gaseous AlHFCl⁻, doublet, anion of: chlorofluorohydridoaluminium by ωB97X-D3(BJ) → aluminum–hydrogen distance 1.627 angstrom, aluminum–fluorine distance 1.711 angstrom, aluminum–chlorine distance 2.228 angstrom, ∠Cl–Al–F 107 degrees, ∠Cl–Al–H 107 degrees, ∠F–Al–H 110 degrees
reaction ScH₂(OH)(g) → ScH(OH)(g) + H(g) by CCSD(T)//ωB97X-D3(BJ) (remark: not checked against measurements) → bond dissociation energy D_0 3.18 eV
polar orthorhombic (Pca21) ZrO2 with La on 3.12% of the cation sites, Gd on 3.12% of the cation sites and compensating vacancies on 1.56% of the O sites, stress-free, one quasi-random Zr30LaGdO63 cell, uniform polarization reversal with the polar and spacer layers swapping roles by r2SCAN (remark: the same calculation in r2SCAN+rVV10 missed its lab check; real films switch at far lower fields) → intrinsic coercive field from max. dE/dP along the path, forward switching 7.6 MV/cm, intrinsic coercive field from the maximum slope of the switching path, backward 6.6 MV/cm
gaseous W(NH2)2, name: diamidotungsten by ωB97M-V//ωB97X-D3(BJ) (remark: a ground state's spin is unsure) → energy change of the cation on relaxation from the neutral geometry -0.92 eV, anion relaxation energy (E_relaxed − E_neutral geometry) -0.08 eV
Ta in Im3̄m, cubic, Pb substituting for Ta at the unstable stacking fault for 1/2[11̄1] slip on (110) by PBEsol on r2SCAN geometries (remark: not checked against measurements) → segregation energy at the site closest to the fault plane (negative = bound) -0.043 eV
amorphous InGaZnO_x (In/Ga/Zn molar ratio 1/3/6), H atom (neighbours Zn at 1.82 Å (which has 3 O), Ga at 1.85 Å (4 O), In at 2.05 Å (5 O); nearest O at 2.44 and 2.51 Å) at an O vacancy holding one H (charge 0; as H on metal; the missing O was bonded to 1 In, 1 Ga and 2 Zn; nearest metals Zn at 1.7 Å, Zn at 1.9 Å, Ga at 2.2 Å, In at 2.3 Å and Zn at 2.8 Å) by LAK on r2SCAN geometries (remark: not checked against measurements; a learned potential made the glass; it may ionize in a larger cell; this form is never the stable one in HSE06) → ¹H isotropic hyperfine coupling constant 98 MHz, smallest-magnitude principal value of the ¹H hyperfine tensor 89.0 MHz, second-strongest principal hyperfine coupling to the hydrogen-1 nucleus 92.0 MHz, A_max(¹H) (hyperfine principal value of largest magnitude) 113 MHz
RhCl⁻ + PF₃ channel of dissociative attachment to RhCl(PF₃) in the gas phase by CCSD(T)//ωB97X-D3(BJ) (remark: not checked against measurements; a ground state's spin is unsure) → thermochemical threshold at 0 K 0.32 eV
W in Im3̄m, cubic, hydrogen atoms inserted at random interstitial positions, 6.0 per 100 lattice sites by r2SCAN on PBEsol geometries → density of states at the Fermi level 0.44 states/(eV atom)